Simulation summary

DFT-r2SCAN run on trigonal CdMg3Se8Zn4 (space group P3m1) finished: lowest optical-branch frequency at the BZ center (negative for an imaginary mode) = 22.40 cm^-1, κl,avg (300 K) = 6.821 W/m·K, in-plane (⊥ c) lattice thermal conductivity at 300 K = 8.269 W/m·K, lattice thermal conductivity in the c direction at 300 K = 3.924 W/m·K, orientation-averaged phonon thermal conductivity at 300 K for isotopically pure material = 7.151 W/m·K
Stillinger-Weber (force field) run on rhombohedral Cd2S2Te3Zn3 (space group R3m), (0001)-plane biaxial strain: +0.8% finished: lowest optical-branch frequency at the BZ center (negative for an imaginary mode) = 36.36 cm^-1
Stillinger-Weber (force field) run on rhombohedral HgTe2Zn (space group R3m) finished: lowest optical-branch frequency at the BZ center (negative for an imaginary mode) = 28.99 cm^-1
DFT-PBEsol run on triclinic CsS3Si (space group P-1) finished: lowest optical-branch frequency at the BZ center (negative for an imaginary mode) = 51.17 cm^-1, average electronic part of the relative permittivity = 4.774, orientationally averaged refractive index in the long-wavelength limit = 2.185
GFN1-xTB (tight binding) run on 4H-Ge (space group P63/mmc), -2.4% uniaxial strain along [11-20], other dimensions held finished: lowest optical-branch frequency at the BZ center (negative for an imaginary mode) = 39.97 cm^-1
DFT-HSE06 run on triclinic ClI5In2KY (space group P1) finished: lowest optical-branch frequency at the BZ center (negative for an imaginary mode) = 25.55 cm^-1
DFT-PBEsol run on orthorhombic O8Si3Ti (space group Pmmm) finished: lowest optical-branch frequency at the BZ center (negative for an imaginary mode) = 133.0 cm^-1, κl,avg (300 K) = 27.33 W/m·K, orientation-averaged phonon thermal conductivity at 300 K for isotopically pure material = 27.58 W/m·K
HISS run on monoclinic silicon dioxide (space group C2), (010)-plane biaxial strain: -0.8% finished: lowest optical-branch frequency at the BZ center (negative for an imaginary mode) = 31.82 cm^-1
MACE-MPA-0 (machine-learned potential) run on tetragonal AlAu6Zr (space group P4/mmm) finished: lowest optical-branch frequency at the BZ center (negative for an imaginary mode) = 33.66 cm^-1
DFT-r2SCAN run on tetragonal Al2Se4Te (space group I4/m), at a pressure of 0.5 GPa finished: lowest optical-branch frequency at the BZ center (negative for an imaginary mode) = 93.73 cm^-1, κl,avg (300 K) = 4.942 W/m·K, in-plane (⊥ c) lattice thermal conductivity at 300 K = 4.145 W/m·K, lattice thermal conductivity in the c direction at 300 K = 6.537 W/m·K, orientation-averaged phonon thermal conductivity at 300 K for isotopically pure material = 5.071 W/m·K
DFT-r2SCAN run on tetragonal Cd4SSe2Te (space group P-4m2), at a pressure of 6 GPa finished: lowest optical-branch frequency at the BZ center (negative for an imaginary mode) = 11.96 cm^-1
SOGGA run on HfNi3 (space group Pm-3m) finished: lowest optical-branch frequency at the BZ center (negative for an imaginary mode) = 153.1 cm^-1
PET-MAD-S 1.6 (machine-learned potential) run on orthorhombic B2CrV (space group Amm2) finished: lowest optical-branch frequency at the BZ center (negative for an imaginary mode) = 276.2 cm^-1
DFT-HSE06 run on tetragonal BCu2Pt4Sc2 (space group I4/mmm) finished: lowest optical-branch frequency at the BZ center (negative for an imaginary mode) = 65.63 cm^-1
CHGNet 0.3.0 (machine-learned potential) run on monoclinic AlFeO4 (space group P2_1/c), at the lattice parameters of RuAlO4 finished: lowest optical-branch frequency at the BZ center (negative for an imaginary mode) = 116.7 cm^-1
DFT-PBEsol run on Mg2CdZnO4 (space group P-4m2), at 6 GPa finished: lowest optical-branch frequency at the BZ center (negative for an imaginary mode) = 69.50 cm^-1, κl,avg (300 K) = 17.59 W/m·K, in-plane (⊥ c) lattice thermal conductivity at 300 K = 22.65 W/m·K, lattice thermal conductivity in the c direction at 300 K = 7.470 W/m·K, orientation-averaged phonon thermal conductivity at 300 K for isotopically pure material = 18.54 W/m·K